- Zr-Ta-W-Au compound Zr4TaWAu2 (space group P4/mmm), 1/1 superlattice: rev-vdW-DF2 volume 19 Å³/atom
- ordered RbZnAs0.5P0.5 (space group P-3m1), 2/2 superlattice: DFT-HSE06 formation energy -0.5 eV/atom
- hafnium mercury nitride Hf2HgN (space group P63/mmc): OFR2 density of states within about 0.4 eV of the Fermi level 0.340 states/eV per atom
- ZrMnGeC (space group P-6m2): DFT-r2SCAN (remark: doubtful) formation energy -0.4 eV/atom
- TiWRu6Al4 (space group Pmma), 2 + 2 superlattice: PET-MAD-S 1.6 (machine-learned potential) formation energy -0.7 eV/atom
- ζ′-Au5Sn: DFT-r2SCAN formation energy 0.0 eV/atom; vs observed: formation enthalpy -34.8 kJ/mol (ζ′, hcp)
- Ti2Pt2CuPdAu2 (space group P-4m2), 1/1 superlattice: OFR2 (remark: doubtful: it includes the strain energy of another functional's geometry) formation energy -0.6 eV/atom
- Zr2TaAu (space group P4/mmm): DFT-HSE06 theoretical band gap 0.0 eV
- ordered Hf0.5Zr0.5In3 (space group I4mm), 1/1 superlattice: PET-OMat-S (machine-learned potential) volume 23 Å³/atom
- ordered CdSi0.5Ge0.5N2 (space group I-4), 3/3 superlattice: DFT-PBEsol volume 12 Å³/atom
- Ir2SnGe (space group P-3m1), 4 + 4 superlattice: DFT-PBEsol density of states within about 0.4 eV of the Fermi level 0.398 states/eV per atom
- rock-salt CaO (space group Fm-3m): DFT-PBEsol mean electron effective mass 0.55 m_e; vs observed: CaO (phase not stated): electron mass 0.5 m_e (700 K, Hall mobility)
- ordered Sr0.5Ca0.5AuBi (space group P3m1), 1/1 superlattice: OFR2 density of states within about 0.4 eV of the Fermi level 0.130 states/eV per atom
- Ti-Fe-Ir compound Ti2FeIr (space group Fm-3m): WC volume 14 Å³/atom
- CaPd2Al (space group Pmmn): DFT-PBEsol formation energy -0.7 eV/atom
- Cd4MgHgSe4Te2 (space group Pmm2), 1 + 1 superlattice: GW (G0W0 from HSE06) theoretical band gap 1.3 eV
- Rh-Mg-In compound Rh3Mg2In (space group P4/mmm): rev-vdW-DF2 (remark: doubtful: it includes the strain energy of another functional's geometry) formation energy -0.5 eV/atom
- Ba-Co-Rh-Pb compound Ba2Co3Rh3Pb4 (space group P6/mmm), 1/1 superlattice: PBEsol+SOC (remark: doubtful) net magnetic moment 0.1 μB/atom
- YPtSiGe (space group Amm2), 1/1 superlattice: PET-OMAD-S (machine-learned potential) elastic Debye temperature 259.6 K
- magnesium manganese molybdenum oxide MgMnMo2O8 (space group P2), 1/1 superlattice: DFT-r2SCAN mean electron effective mass 1.43 m_e
- HfRh2AsP (space group P3m1), 1/1 superlattice: PET-OMat-S (machine-learned potential) bulk modulus 159 GPa
- Co4Al3Si (space group P4/mmm): MACE-MPA-0 (machine-learned potential) bulk modulus 202 GPa
- CdI2-type nickel(IV) oxide: HISS+SOC mean electron effective mass 0.83 m_e
- Ta-Ti compound TaTi (space group Pm-3m), 1/1 superlattice: rSCAN density of states within about 0.4 eV of the Fermi level 1.744 states/eV per atom